RuTi in Pm-3m, N hopping between interstitial positions, under 1 bar each of NH3 and H2, as if the solution stayed dilute and no compound formed; r2SCAN + harmonic transition-state theory (remark: not checked against measurements; beyond the dilute limit, so only a formal value); log10 of the permeability in atoms/(m s) (400 °C) 5.3; log10 of the permeability in atoms/(m s) (800 °C) 12.4
TiC in Fm-3m, I hopping between interstitial positions, at rest I takes a site of C and pushes that atom out, under 1 bar each of HI and H2, as if the solution stayed dilute and no compound formed; r2SCAN + harmonic transition-state theory (remark: not checked against measurements; the small cell strains the interstitial, raising its energy; the small cell strains the saddle, raising its energy; a lower path may have been missed); log10 of the permeability in atoms/(m s) (100 °C) -193.3; log10 of the permeability in atoms/(m s) (400 °C) -99.2; log10 of the permeability in atoms/(m s) (800 °C) -55.5
TiB2 in P6/mmm, Cl hopping between interstitial positions, in the fastest direction, within the (001) plane, under 1 bar of Cl2, as if the solution stayed dilute and no compound formed; r2SCAN + harmonic transition-state theory (remark: not checked against measurements; one hop wasn't confirmed by a DFT saddle, so a barrier may be higher); log10 of the permeability in atoms/(m s) (100 °C) -161.5; log10 of the permeability in atoms/(m s) (400 °C) -81.8; log10 of the permeability in atoms/(m s) (800 °C) -44.8
Al3Sc in Pm-3m, P hopping between interstitial positions, under 1 bar each of PH3 and H2, as if the solution stayed dilute and no compound formed; PBEsol + harmonic transition-state theory on rescaled r2SCAN geometries and vibrations (remark: not checked against measurements); log10 of the permeability in atoms/(m s) (400 °C) -2.0
WC in P-6m2, O hopping between interstitial positions, in the fastest direction, nearly isotropic, under 1 bar of O2, as if the solution stayed dilute and no compound formed; r2SCAN+rVV10 + harmonic transition-state theory on rescaled r2SCAN geometries and vibrations (remark: not checked against measurements; a lower path may have been missed); log10 of the permeability in atoms/(m s) (100 °C) -47.4; log10 of the permeability in atoms/(m s) (400 °C) -18.2; log10 of the permeability in atoms/(m s) (800 °C) -4.6
HfN in Fm-3m, C hopping between interstitial positions, at rest C takes a site of N and pushes that atom out, under 1 bar each of CH4 and H2, as if the solution stayed dilute and no compound formed; r2SCAN + harmonic transition-state theory (remark: not checked against measurements; reaching this path from the most stable site may cost more); log10 of the permeability in atoms/(m s) (100 °C) -72.4; log10 of the permeability in atoms/(m s) (400 °C) -27.7; log10 of the permeability in atoms/(m s) (800 °C) -6.8
Pd2Si in P-62m, C hopping between interstitial positions, in the fastest direction, along [001], under 1 bar each of CH4 and H2, as if the solution stayed dilute and no compound formed; r2SCAN+rVV10 + harmonic transition-state theory on rescaled r2SCAN geometries and vibrations (remark: not checked against measurements; one saddle of the network is mostly a move of host atoms, with an assumed prefactor; one hop wasn't confirmed by a DFT saddle, so a barrier may be higher); log10 of the permeability in atoms/(m s) (100 °C) -36.6; log10 of the permeability in atoms/(m s) (400 °C) -8.1; log10 of the permeability in atoms/(m s) (800 °C) 5.4
MoSi2 in I4/mmm, Cl hopping between interstitial positions, on the way Cl takes a site of Si and pushes that atom out, in the fastest direction, within the (001) plane, under 1 bar each of HCl and H2, as if the solution stayed dilute and no compound formed; RPBE + harmonic transition-state theory on rescaled r2SCAN geometries and vibrations (remark: not checked against measurements; one saddle of the network is mostly a move of host atoms, with an assumed prefactor); log10 of the permeability in atoms/(m s) (100 °C) -120.6; log10 of the permeability in atoms/(m s) (400 °C) -59.1; log10 of the permeability in atoms/(m s) (800 °C) -30.5
Nb4N3 in I4/mmm, Cl hopping between interstitial positions, on the way Cl takes a site of N and pushes that atom out, in the fastest direction, along [001], under 1 bar of Cl2, as if the solution stayed dilute and no compound formed; PBEsol + harmonic transition-state theory on rescaled r2SCAN geometries and vibrations (remark: not checked against measurements; the small cell strains the saddle, raising its energy; a lower path may have been missed); log10 of the permeability in atoms/(m s) (100 °C) -69.4; log10 of the permeability in atoms/(m s) (400 °C) -30.5; log10 of the permeability in atoms/(m s) (800 °C) -12.4
TaN in P-62m, F hopping between interstitial positions, on the way F takes a site of N and pushes that atom out, in the fastest direction, nearly isotropic, under 1 bar each of HF and H2, as if the solution stayed dilute and no compound formed; RPBE + harmonic transition-state theory on rescaled r2SCAN geometries and vibrations (remark: not checked against measurements; a lower path may have been missed); log10 of the permeability in atoms/(m s) (100 °C) -68.1; log10 of the permeability in atoms/(m s) (400 °C) -29.8; log10 of the permeability in atoms/(m s) (800 °C) -11.9
Ta2AlC in P63/mmc, B migration by the interstitial mechanism, at rest B takes a site of C and pushes that atom out, in the fastest direction, within the (001) plane, under 1 bar each of B2H6 and H2, as if the solution stayed dilute and no compound formed; r2SCAN + harmonic transition-state theory (remark: not checked against measurements; the lowest interstitial has a host atom off its site, which may take a high barrier to reach; in the undisturbed crystal it would dissolve less, bind to vacancies more strongly and perhaps move faster; reaching this path from the most stable site may cost more; beyond the dilute limit, so only a formal value); log10 of the permeability in atoms/(m s) (400 °C) 10.5; log10 of the permeability in atoms/(m s) (800 °C) 16.9
AuAl2 in Fm-3m, He hopping between interstitial positions, on the way He takes a site of Al and pushes that atom out, under 1 bar of He, as if the solution stayed dilute and no compound formed; r2SCAN + harmonic transition-state theory (remark: not checked against measurements); log10 of the permeability in atoms/(m s) (100 °C) -29.7; log10 of the permeability in atoms/(m s) (400 °C) -8.9; log10 of the permeability in atoms/(m s) (800 °C) 0.7
TiSi2 in Cmcm, N hopping between interstitial positions, in the fastest direction, along [001], under 1 bar each of NH3 and H2, as if the solution stayed dilute and no compound formed; r2SCAN + harmonic transition-state theory (remark: not checked against measurements; an unconverged hop may be higher); log10 of the permeability in atoms/(m s) (100 °C) -15.5; log10 of the permeability in atoms/(m s) (400 °C) 1.9; log10 of the permeability in atoms/(m s) (800 °C) 10.2
NiSi in Pnma, O migration by the interstitial mechanism, in the fastest direction, along [010], under 1 bar of O2, as if the solution stayed dilute and no compound formed; PBEsol + harmonic transition-state theory on rescaled r2SCAN geometries and vibrations (remark: not checked against measurements); log10 of the permeability in atoms/(m s) (100 °C) 10.6; log10 of the permeability in atoms/(m s) (400 °C) 13.7; log10 of the permeability in atoms/(m s) (800 °C) 15.1
Mo3Si in Pm-3n, C hopping between interstitial positions, under 1 bar each of CH4 and H2, as if the solution stayed dilute and no compound formed; r2SCAN+rVV10 + harmonic transition-state theory on rescaled r2SCAN geometries and vibrations (remark: not checked against measurements); log10 of the permeability in atoms/(m s) (100 °C) -37.2; log10 of the permeability in atoms/(m s) (400 °C) -8.1; log10 of the permeability in atoms/(m s) (800 °C) 5.6
Ti5Si3 in P63/mcm, F hopping between interstitial positions, in the fastest direction, along [001], under 1 bar each of HF and H2, as if the solution stayed dilute and no compound formed; PBEsol + harmonic transition-state theory on rescaled r2SCAN geometries and vibrations (remark: not checked against measurements; beyond the dilute limit, so only a formal value); log10 of the permeability in atoms/(m s) (100 °C) 8.7; log10 of the permeability in atoms/(m s) (400 °C) 12.4; log10 of the permeability in atoms/(m s) (800 °C) 14.2